When orthorhombic Bi2Se2Te (Immm) is calculated with r²SCAN, the lattice constant a is 4.296 Å, the lattice constant b is 5.844 Å, the lattice constant c is 13.81 Å, the density is 6.740 g/cm³, the mean distance to the nearest neighbour is 2.967 Å and the shortest distance between two atoms is 2.929 Å. In experiments on Bi2Se2Te (tetradymite structure, R-3m), the density is 7.94 g/cm³ (from X-ray cell).
When Mg_{Hf} in scheelite-type HfGeO4 (site fraction 1/4) is calculated with DD-RSH-CAM, the calculated widest gap near the Fermi level is 4.407 eV, the calculated gap between filled and empty levels is 1.930 eV, the net spin moment of the cell is 2 μB and the largest spin moment on one atom is 0.695 μB.
When Pd_{Rh} in trigonal RhTeBr (P3m1) (site fraction 1/9) is calculated with rVV10, the substitution energy is 0.39 eV.
When neutral V_{Sr} in tetragonal Sr2Ag4In3Al (P-4m2) (30-atom supercell, elemental reference states) is calculated with HSE (remark: doubtful: it includes the strain energy of another functional's geometry), the formation energy is 2.80 eV.
We ran HISS on a (11-20)-oriented trigonal NaCuBrI surface (P3m1) (d_slab = 4.3 Å) and found that its electron affinity is 2.12 eV.
When hexagonal Y3Pd3Ag2 (P6_3/mcm) is calculated with GGA-PBEsol, the lattice constant a is 8.302 Å, the lattice constant c is 5.545 Å, the density is 8.045 g/cm³, the mean distance to the nearest neighbour is 2.787 Å and the shortest distance between two atoms is 2.772 Å.
When a neutral V interstitial in V2WMoS8 (P3m1) (36-atom cell, from the pure elements) is calculated with optB88-vdW (remark: doubtful: it includes the strain energy of another functional's geometry), the formation energy is -0.62 eV.
When a slab model of the (001) surface of LiYbO2 (approximately 7 Å thick) is calculated with r²SCAN (remark: 4f levels left out), the ionization potential is 4.76 eV.
When In substituting for Al (site 2 of 2) in NbPt12Al3 (P4/mmm) (1 in 6) is calculated with r²SCAN, the substitution energy is 1.17 eV.
We ran MACE-MPA-0 (machine-learned potential) on neutral V_{C} (site 3 of 6) in triclinic Ta3Nb2TiC6 (P1) (24-atom supercell, elemental reference states) and found that its formation energy is 0.52 eV.
We ran r²SCAN+SOC on Ni_{Ag} (5-fold site) in tetragonal Sr2PdAg3Sb4 (P-4m2) (16.7% Ni doping) and found that its density of states within about 0.4 eV of the Fermi level is 0.369 states/eV per atom.
We ran HSE on neutral Se_{i} in rhombohedral TiSn3S7Se (R3m) (supercell of 24 atoms) and found that its calculated widest gap near the Fermi level is 0.228 eV, its calculated gap between filled and empty levels is 0.000 eV, its net spin moment of the cell is 0.000 μB and its largest spin moment on one atom is 0.000 μB.
We ran HSE on Zn substituting for Mg in Sr2MgAg (P4/mmm) (1 in 8) (remark: doubtful: it includes the strain energy of another functional's geometry) and found that its substitution energy is -0.15 eV.
When a (100)-oriented tetragonal LaZr2Ir2 surface (I4/mmm) (d_slab = 4.5 Å) is calculated with HSE, the calculated band gap is 0.00 eV.
When Sn_{Ga} (site 2 of 2) in orthorhombic Ga3Al2B3P8 (P222) (site fraction 1/6) is calculated with HSE, the substitution energy is 2.24 eV.
We ran HSE on monoclinic Al3GaSe4TeS (Pm) and found that its volume is 28.2 Å³ per atom.
When a slab model of the (100) surface of YScGa (thickness ≈ 8 Å, indices referred to the ordered cell, Cd substituted for the outermost Ga) is calculated with HSEsol, the calculated band gap is 0.00 eV.
When the (010) surface of La2ScTiO6 (P21/c) (11.3 Å film) is calculated with r²SCAN+D3(BJ)-ATM, the electron affinity is 2.27 eV.
When a (10-10)-oriented hexagonal ScCuGe surface (P-62m) (d_slab = 22.3 Å) is calculated with GGA-PBEsol, the surface energy is 1.88 J/m².
We ran HSE on a (100)-oriented tetragonal ScRu4Sn3 surface (I4/mmm) (d_slab = 6.7 Å) and found that its density of states within about 0.2 eV of the Fermi level is 0.396 states/eV per atom.
When the (001) surface of NbPt8 (I4/mmm) (7.8 Å film) is calculated with r²SCAN, the surface energy is 2.33 J/m².
We ran HSE on a (100)-oriented monoclinic Pb2HgS3 surface (C2/m) (d_slab = 12.0 Å) and found that its ionization potential is 5.00 eV.
When Cl_{P} in tetragonal SrScP (P4/nmm) (site fraction 1/8) is calculated with GGA-PBEsol, the density of states within about 0.4 eV of the Fermi level is 0.895 states/eV per atom.
We ran GGA-PBEsol on rhombohedral Ti4MoC4N (R-3m) and found that its density of states within about 0.4 eV of the Fermi level is 0.332 states/eV per atom.